Calculated properties

| Crystal | Symmetry | System | Method | Remark | Result |
|---|---|---|---|---|---|
| AlN | - | (110)-cut slab, with a thickness of about 11 Å | revPBE | - | EA 2.8 eV |
| MoGeSi | I4mm | neutral Ge vacancy, 27-atom cell, from the pure elements | PET-OMat-S (machine-learned potential) | - | ΔE_f 1.9 eV |
| tr3-CaSi2 (11-20) surface | - | 7.6 Å thin film | r²SCAN | - | work function φ 3.6 eV |
| Na3Y3Se2S4 | P-1, triclinic | - | TPSS | doubtful: it includes the strain energy of another functional's geometry | energy of mixing ΔE_mix (reference states: NaYS2 and NaYSe2, both in space group R-3m) 5.110 meV/atom |